Cs₃BiO₄ in Pnma, No. 62 by r²SCAN+rVV10 => formation energy -1.4 eV per atom
Ge₁₂Si₁₁ in Pm3̄n, No. 223 by r²SCAN+rVV10 => formation energy 0.1 eV per atom
BaAgCuSiS₄ in I4̄, No. 82 by HSE06 => formation energy -1.1 eV per atom
Pr₈BiV₄O₂₀(AsO₄)₃ in I4̄2m, No. 121 by r2SCAN => formation energy -2.8 eV per atom
Cs3Li2CuTe3 in Cmme by r²SCAN+rVV10 => formation energy -1.0 eV per atom
Sc₄V₃SiO₁₆ in C222, No. 21 by r²SCAN+U => formation energy -3.0 eV per atom
Sc2Zr10Ga4C7Br in R-3m by r2SCAN => formation energy -0.9 eV per atom
Li₁₃InNb₁₄O₂₈ in R3, No. 146 by r2SCAN => formation energy -2.5 eV per atom
Cs12Br13 in P2/m by r²SCAN+rVV10 => formation energy -2.0 eV per atom
Ba₂VSe₄ in P2₁/m, No. 11 by r²SCAN+rVV10 => formation energy -1.7 eV per atom
Zr3CoSi3 in Pnma by r2SCAN => formation energy -0.9 eV per atom
Hg₂Cd₆ZnTe₃Se₆ in Imm2, No. 44 by r²SCAN+rVV10 => formation energy -0.6 eV per atom
LiCu₃O₄ in P2/m, No. 10 by r2SCAN => formation energy -1.0 eV per atom
AgSbO₃ (silver antimonate) in Pnn2, No. 34 by r2SCAN => formation energy -1.1 eV per atom
Er₂Sn₂O₇ (erbium stannate) in Fd3̄m, No. 227 by r2SCAN => formation energy -2.9 eV per atom
Li₂Zr₄O₃ in R3̄m, No. 166 by r2SCAN => formation energy -1.9 eV per atom
Ga₂HfSe₂S₂ in R3m, No. 160 by r2SCAN => formation energy -1.2 eV per atom
Ba₂AgTaO₅ in P4/mmm, No. 123 by r2SCAN => formation energy -2.7 eV per atom
CuBe5O6 in P42/mmc by r²SCAN+U => formation energy -2.7 eV per atom
Ag₂TeF₆ in P4₂/mnm, No. 136 by r²SCAN+rVV10 => formation energy -1.7 eV per atom
Fe4CoAs3Se in Cm by r2SCAN => formation energy -0.1 eV per atom
CdSiP₂ (cadmium silicon phosphide) in Pca2₁, No. 29 by r2SCAN => formation energy -0.3 eV per atom; vs experimental value: CdSiP2 (I-42d): formation enthalpy = -108.8 kJ/mol
CsThIr₄Ge₄ in P4/nmm, No. 129 by r2SCAN => formation energy -0.6 eV per atom
Hf₂ZrO in Cc, No. 9 by r2SCAN => formation energy -1.5 eV per atom